| Compound | Theory | Remark | Result |
|---|---|---|---|
| cubic aluminum phosphide (100)/orthorhombic copper antimony disulfide (001) heterointerface | r2SCAN+rVV10 with HSE06 band edges | - | valence offset (film less substrate) -0.23 eV; conduction offset (film less substrate) 0.39 eV |
| tetragonal InGaP2(100) [zincblende (110)]/cubic rubidium hydride (100) heterointerface | r2SCAN+rVV10 with HSE06 band edges | - | valence offset (film less substrate) 1.35 eV; conduction offset (film less substrate) -0.77 eV |
| crystalline Zr3HfN4 on amorphous HfO2 with 2 O/nm² between them | r2SCAN with HSE06 band edges | a learned potential made the glass; doubtful | hole barrier 4.091 eV |
| osmium(0001)/lithium phosphate (110) (lithiophosphate type) interface | r2SCAN+rVV10 | this method failed a lab check: a work of adhesion's change between two substrates | work of separation 0.72 J/m²; work of adhesion (at most twice the metal's surface energy) 0.72 J/m²; contact angle 143 degrees |
| CuPd(110) on AlF3(10−10) (rhombohedral trifluoride structure) | r2SCAN+rVV10 with HSE06 band edges | - | electron barrier 2.72 eV |
| rock-salt ThGe(100) on chalcopyrite-type zinc tin antimonide (100) | r2SCAN+rVV10 | this method failed a lab check: work of separation | work of separation 1.09 J/m² |
| bct indium(001) on B2 PrCd(110) | r2SCAN+rVV10 | - | work of separation 1.73 J/m²; shortest distance across 3.09 Å; contact potential 0.53 eV |
| WC on H-terminated diamond(110) | r2SCAN with HSE06 band edges | this method failed its lab check | electron barrier 4.85 eV; hole barrier 0.45 eV |